Computed values

compound & symmetry & functional & width of the hyperbolic frequency range [eV] & average interband ε₂ between 800 and 2500 nm \\
\hline
rhombohedral Sr$_{2}$NiGe & R3m & r2SCAN+rVV10 & 0.26 & 25 \\
rhombohedral Mg$_{4}$Pd$_{2}$Ag & R-3m & DFT-r2SCAN & 0.00 & 43 \\
tetragonal Ca$_{2}$Pt$_{3}$CuSi$_{4}$ & P-4m2 & DFT-r2SCAN & 0.00 & 41 \\
monoclinic Ag$_{8}$InSn$_{2}$ & C2/m & DFT-r2SCAN & 0.00 & 50 \\
monoclinic Ti$_{2}$TaW$_{2}$Mo$_{4}$ & C2/m & DFT-r2SCAN & 0.00 & 43 \\
tetragonal Pt$_{7}$InAs$_{2}$ & I4/mmm & DFT-r2SCAN & 0.00 & 40 \\
hexagonal Ba$_{2}$CaZn$_{6}$ & P6/mmm & DFT-r2SCAN & 0.00 & 32 \\
hexagonal Sc$_{4}$SnBiN$_{2}$ & P-6m2 & DFT-r2SCAN & 0.22 & 38 \\